{"formula": "RuNiAl₃", "sg": "P3m1, trigonal", "xc": "PBEsol", "minimum optical phonon frequency ω_min at the Γ point (imaginary modes negative) [cm-1]": 190.1}
{"formula": "CoZr₃Hf₃Sb₂", "sg": "P6̄2m, hexagonal", "xc": "PBEsol+DMFT", "largest lasting magnetic moment of any d shell in the paramagnetic regime [μB]": 0.106, "highest instantaneous on-site magnetic moment of the d electrons [μB]": 1.446, "mass enhancement factor": 1.050}
{"formula": "AuLiF₂", "sg": "R3̄m, rhombohedral", "xc": "r²SCAN", "hole conductivity effective mass (directional harmonic mean) [m0]": 0.589}
{"formula": "Y2MnIr4As3", "sg": "P-4m2", "xc": "MGGAC", "remark": "not the ground state", "magnetic moment [μ_B/atom]": 0.35}